the CuPt-ordered GaAlAs₂ (112̄0) surface (R3m) was studied in r²SCAN, where its ionisation energy equals 5.39 eV.

Within r²SCAN+rVV10, the (101) surface of Ag2CuSbS4 (I-42m) is found to have an ionisation energy of 5.52 eV.

the K₂CuNbSe₄ (001) surface (Fddd) was studied in r²SCAN+rVV10, where its ionisation energy equals 4.70 eV.

The (001) surface of Ca4MnO5 (I4/m) was studied in r²SCAN+U, where its ionisation energy equals 3.40 eV.

Within r²SCAN+rVV10, the magnesium indium sulfide (0001) surface (R3̄m) is found to have an ionisation energy of 6.07 eV.

Within r²SCAN, the Na₂ZnO₂ (111̄) surface (P2₁/c) is found to have an ionisation energy of 3.58 eV.

Within r²SCAN, the Cs₂Mg₃SnP₄ (001) surface (Ibam) is found to have an ionisation energy of 2.34 eV.

Within r²SCAN+rVV10, the NaLiS (001) surface (P4/nmm) is found to have an ionisation energy of 3.84 eV.

Within r²SCAN+rVV10, a (130)-oriented surface of BiMg₂O₂(AsO₄) (Cmcm) is found to have an ionisation energy of 5.69 eV.

Within r²SCAN+rVV10, the BaCoO₂ (011̄2) surface (P3₁21) is found to have an ionisation energy of 3.06 eV.

the Sn₃GeO₅ (101) surface (P2₁) was studied in r²SCAN, where its ionisation energy equals 5.18 eV.

Within r²SCAN, the LiAlTiO₄ (001) surface (P4₃22) is found to have an ionisation energy of 6.44 eV.

The (11-22) surface of LiBaAs (P-6m2) was studied in r²SCAN+rVV10, where its ionisation energy equals 3.52 eV.

Within r²SCAN+U+rVV10, the cryolite-type Na₃CuF₆ (102̄) surface (P2₁/c) is found to have an ionisation energy of 7.52 eV.

Within r²SCAN+rVV10, the (11-20) surface of Mg4Se3S (R3m) is found to have an ionisation energy of 6.39 eV.

the KLi₆TaO₆ (101̄1) surface (R3̄m) was studied in r²SCAN+rVV10, where its ionisation energy equals 3.87 eV.